Simulation summary

Crystal  System  Method  Remark  Ga 2p3/2 BE (vs. E_vac of the adsorbate-free surface, one-point calibration to experiment) [eV]
bare β-Ga2O3(010)  surface Ga atom (bonded to 3 O, and to N of the adsorbate; 0.3 Å below the adsorbate-free surface's top heavy atom) beside reacted SiH(NMe2)3 (split into C4H12N2Si (on Ga and O), H (on Ga) and C2H6N (on Ga)), coverage 0.73 per nm²  r²SCAN ΔSCF on r²SCAN+rVV10 geometries  its lab check passed, but had no case like this; the surface is metastable, as it has a lower form; its calibration, in a metal, may not carry over; other products may be lower  1123.21
clean (10-10) surface of GaN  surface Ga atom (bonded to 3 N, and to Cl of the adsorbate; 0.2 Å below the adsorbate-free surface's top heavy atom) beside intact adsorbed Cl2, coverage 1.01 per nm²  HSE06 ΔSCF on r²SCAN+rVV10 geometries  its lab check passed, but had no case like this; its calibration, in a metal, may not carry over; at best metastable, as a reacted form is lower  1122.27